Formula  Symmetry  System  Method  Remark  Result
4H-SiC  P63mc  Ta on Si's site, 4H polytype, charge -1, spin 1, on the quasi-cubic site of Si, about C3v symmetry, nucleus: Ta with 5 C at 2.07 to 2.77 Å, part of the defect and with the most spin  r2SCAN on HSE06 geometries  -  atomic spin population (Voronoi partitioning) 1.010 electrons
hexagonal La2O3  P-3m1  Cr on La's site, charge -1, spin 2, about C1 symmetry, nucleus: Cr with 4 O at 2.00 to 2.11 Å, part of the defect and with the most spin  HSE  -  atomic spin population (Voronoi partitioning) 3.734 electrons; site-projected net spin of s character (PAW sphere) 0.059 electrons; p contribution to the site's PAW-sphere spin magnetisation 0.028 electrons; d-orbital spin population in the atom's PAW sphere 3.495 electrons
diamond-cubic Ge  Fd-3m  Ga on Ge's site next to S on Ge's site, at the measured lattice, charge 0, spin 1/2, about C3v symmetry, nucleus: Ge with 3 Ge at 2.45 to 2.46 Å and 1 S at 2.48 Å, with the most spin, mean of 3 alike  DD-PBE0 on HSE06 geometries  the cell is far too small for this state; sensitive to the k-mesh  atomic spin population (Voronoi partitioning) 0.087 electrons
baddeleyite-type hafnium oxide  -  W_Hf-Va_Hf pair, charge -1, spin 1/2, about C1 symmetry, nucleus: Hf with 7 O at 2.04 to 2.26 Å, 4.28 Å from the atom with the most spin  DD-PBE0 on HSE06 geometries  this charge is never the stable one  atomic spin population (Voronoi partitioning) 0.001 electrons
wurtzite AlN  P63mc  Sc on Al's site next to Zr on Al's site, charge -1, spin 1, about Cs symmetry, nucleus: Sc with 4 N at 2.07 to 2.13 Å, part of the defect, 2.79 Å from the atom with the most spin  DD-PBE0 on HSE06 geometries  -  atomic spin population (Voronoi partitioning) 0.454 electrons
diamond cubic Si  Fd-3m  Au on Si's site next to Ga on Si's site, charge +1, spin 1/2, about Cs symmetry, nucleus: Ga with 3 Si at 2.39 to 2.40 Å and 1 Au at 2.64 Å, part of the defect, 4.08 Å from the atom with the most spin  PBEsol on HSE06 geometries  -  atomic spin population (Voronoi partitioning) 0.017 electrons
magnesium oxide  -  Sn_Mg defect, charge +1, spin 1/2, about Oh symmetry, nucleus: Sn with 6 O at 2.18 Å, part of the defect and with the most spin  HSE  this charge is never the stable one  atomic spin population (Voronoi partitioning) 0.332 electrons; site-projected net spin of s character (PAW sphere) 0.502 electrons; p contribution to the site's PAW-sphere spin magnetisation -0.010 electrons; d-orbital spin population in the atom's PAW sphere -0.007 electrons
gallium nitride  -  Rh_Ga defect, charge -1, spin 3/2, about C3v symmetry, nucleus: Ga with 4 N at 1.93 to 1.95 Å, 6.38 Å from the atom with the most spin, mean of 6 alike  HSE  -  atomic spin population (Voronoi partitioning) 0.001 electrons
indium phosphide  -  N_P-Va_P pair, charge 0, spin 1/2, about C1 symmetry, nucleus: P with 4 In at 2.54 to 2.58 Å, 6.64 Å from the atom with the most spin  DD-PBE0 on HSE06 geometries  this charge is never the stable one  atomic spin population (Voronoi partitioning) 0.024 electrons
ordered Hf0.5Zr0.5O2  Pc, no. 7  C_O-Ta_Hf pair, polar orthorhombic phase, Hf and Zr in alternate (001) planes, charge 0, spin 1/2, on the O site with 2 Hf and 1 Zr at a mean 2.11 Å, about C1 symmetry, nucleus: Zr with 6 O at 2.04 to 2.30 Å and 1 C at 2.26 Å, 2.26 Å from the atom with the most spin  r2SCAN on HSE06 geometries  this charge is never the stable one  atomic spin population (Voronoi partitioning) 0.005 electrons
monoclinic zirconia  -  Mn_Zr defect, charge -1, spin 2, about C1 symmetry, nucleus: Zr with 7 O at 2.05 to 2.28 Å, 3.13 Å from the atom with the most spin  r2SCAN on HSE06 geometries  -  atomic spin population (Voronoi partitioning) 0.005 electrons
low quartz (silica)  -  Hf_Si-Hf_Si pair, charge +1, spin 1/2, about C1 symmetry, nucleus: Hf with 6 O at 1.90 to 2.84 Å, part of the defect, 2.14 Å from the atom with the most spin  DD-PBE0 on HSE06 geometries  -  atomic spin population (Voronoi partitioning) -0.019 electrons
bixbyite In2O3  Ia-3  vanadium (V, which isn't a vacancy) on In's site, charge 0, spin 1, on the In site with 6 O at a mean 2.19 Å, about C2 symmetry, nucleus: V with 6 O at 2.02 to 2.15 Å, part of the defect and with the most spin  DD-PBE0 on HSE06 geometries  -  atomic spin population (Voronoi partitioning) 1.889 electrons
zinc-blende Si0.5Ge0.5  F-43m, no. 216  Co_i defect, an ordered alloy, charge +1, spin 1, about Td symmetry, nucleus: Si with 4 Ge at 2.40 Å, 4.61 Å from the atom with the most spin, mean of 12 alike  r2SCAN on HSE06 geometries  -  atomic spin population (Voronoi partitioning) 0.009 electrons
gallium arsenide  -  B_Ga-Ga_As pair, charge -1, spin 1/2, about Cs symmetry, nucleus: Ga with 3 As at 2.46 to 2.52 Å and 1 Ga at 2.52 Å, 2.52 Å from the atom with the most spin, mean of 2 alike  r2SCAN on HSE06 geometries  -  atomic spin population (Voronoi partitioning) 0.139 electrons
theta-Al2O3  C2/m  Hf on Al's site, charge 0, spin 1/2, on the Al site with 6 O at a mean 1.93 Å, about Cs symmetry, nucleus: Al with 6 O at 1.84 to 2.00 Å, 4.39 Å from the atom with the most spin  HSE  -  atomic spin population (Voronoi partitioning) 0.007 electrons; site-projected net spin of s character (PAW sphere) 0.003 electrons; p contribution to the site's PAW-sphere spin magnetisation 0.003 electrons; d-orbital spin population in the atom's PAW sphere 0.001 electrons
C  Fd-3m  Mn on C's site, charge 0, spin 1/2, about D2d symmetry, nucleus: C with 4 C at 1.51 to 1.55 Å, 2.56 Å from the atom with the most spin, mean of 8 alike  r2SCAN on HSE06 geometries  -  atomic spin population (Voronoi partitioning) 0.004 electrons
monoclinic gallium oxide  -  Sr_Ga defect, charge +1, spin 1, on the Ga site with 6 O at a mean 2.00 Å, about Cs symmetry, nucleus: O with 3 Ga at 1.87 to 2.08 Å, 2.36 Å from the atom with the most spin, mean of 2 alike  r2SCAN on HSE06 geometries  a lower, rearranged state exists  atomic spin population (Voronoi partitioning) 0.346 electrons
tetragonal rutile tin dioxide  -  Al_Sn-Al_Sn pair, charge -1, spin 1/2, about Cs symmetry, nucleus: Sn with 6 O at 2.05 to 2.11 Å, 3.55 Å from the atom with the most spin  PBEsol on HSE06 geometries  -  atomic spin population (Voronoi partitioning) -0.001 electrons
anatase TiO2  I41/amd  Ni on Ti's site, charge +1, spin 1/2, about Cs symmetry, nucleus: Ti with 6 O at 1.93 to 1.98 Å, 5.55 Å from the atom with the most spin  HSE  a lower, rearranged state exists  atomic spin population (Voronoi partitioning) -0.002 electrons; d-orbital spin population in the atom's PAW sphere -0.002 electrons